First-principles data

We ran harmonic transition-state theory on optB88-vdW//rev-vdW-DF2 on the dissociation of adsorbed MoOI into adsorbed MoO and I on Mo(321) (remark: the same calculation in rev-vdW-DF2 missed its lab check on barriers; an earlier saddle may be higher) and found that its log10 of the forward rate constant in s⁻¹ (200 °C) is 11.0, its log10 of the forward rate constant in s⁻¹ (300 °C) is 11.2, its log10 of the forward rate constant in s⁻¹ (400 °C) is 11.3 and its log10 of the backward rate constant in s⁻¹ (300 °C, per site at unit coverages) is 11.0.
When the dissociation of star-shaped C4* into CCC* and C* on Ru(0001) (star-C4: three bare carbon atoms around a fourth) is calculated with harmonic transition-state theory on optB88-vdW//rev-vdW-DF2 (remark: the same calculation in rev-vdW-DF2 missed its lab check on barriers), the log10 of the forward rate constant in s⁻¹ (200 °C) is 6.6, the log10 of the forward rate constant in s⁻¹ (300 °C) is 7.8, the log10 of the forward rate constant in s⁻¹ (400 °C) is 8.6 and the log10 of the backward rate constant in s⁻¹ (300 °C, per site at unit coverages) is 1.0.
When TiBr* → Ti* + Br* on Si-terminated TiSi₂(111) in the C54 structure is calculated with harmonic transition-state theory on RPBE//rev-vdW-DF2, the log10 of the forward rate constant in s⁻¹ (200 °C) is 0.9, the log10 of the forward rate constant in s⁻¹ (300 °C) is 3.1, the log10 of the forward rate constant in s⁻¹ (400 °C) is 4.7 and the log10 of the backward rate constant in s⁻¹ (300 °C, per site at unit coverages) is 13.1.
When conversion of surface-bound cyclo[CCH(O)CH₂CH₂CCHCHCH] to cyclo[C(O)CCHCHCHCCH₂CH₂] by O adatoms, with OH* as co-product, on Rh(211) is calculated with harmonic transition-state theory on r²SCAN+rVV10//rev-vdW-DF2 (remark: the same calculation in rev-vdW-DF2 missed its lab check on barriers; the slab's lower magnetic state isn't used), the log10 of the forward rate constant in s⁻¹ (200 °C, per site at unit coverages) is 1.3, the log10 of the forward rate constant in s⁻¹ (300 °C, per site at unit coverages) is 3.3, the log10 of the forward rate constant in s⁻¹ (400 °C, per site at unit coverages) is 4.8 and the log10 of the backward rate constant in s⁻¹ (300 °C, per site at unit coverages) is -1.4.
When Al–ligand bond cleavage in Al(CH₃CH(CH₃)O)(CH₃)* yielding Al(CH₃)* + CH₃CH(CH₃)O* on the Al-terminated γ-TiAl (110) facet is calculated with harmonic transition-state theory on rev-vdW-DF2 (remark: this method missed its lab check on barriers), the log10 of the forward rate constant in s⁻¹ (200 °C) is 7.0, the log10 of the forward rate constant in s⁻¹ (300 °C) is 7.9, the log10 of the forward rate constant in s⁻¹ (400 °C) is 8.6 and the log10 of the backward rate constant in s⁻¹ (300 °C, per site at unit coverages) is 8.8.
We ran harmonic transition-state theory on optB88-vdW//rev-vdW-DF2 on the surface reaction CoH(PF₃)₄_ads → CoH(PF₃)₃_ads + PF₃_ads on CoSi₂(111), Si termination (remark: the same calculation in rev-vdW-DF2 missed its lab check on barriers) and found that its log10 of the forward rate constant in s⁻¹ (200 °C) is -2.0, its log10 of the forward rate constant in s⁻¹ (300 °C) is 0.8, its log10 of the forward rate constant in s⁻¹ (400 °C) is 2.8, its log10 of the backward rate constant in s⁻¹ (300 °C, per site at unit coverages) is -9.4 and its log10 of the reaction probability per collision from the gas (300 °C) is -10.7.
We ran harmonic transition-state theory on optB88-vdW//rev-vdW-DF2 on the cleavage of chain-like *C6 into *CCCC and *C2 on the (111) facet of Ir (chain-C6: a chain of bare carbon atoms) (remark: the same calculation in rev-vdW-DF2 missed its lab check on barriers) and found that its log10 of the forward rate constant in s⁻¹ (200 °C) is -10.1, its log10 of the forward rate constant in s⁻¹ (300 °C) is -6.2, its log10 of the forward rate constant in s⁻¹ (400 °C) is -3.3 and its log10 of the backward rate constant in s⁻¹ (300 °C, per site at unit coverages) is 2.5.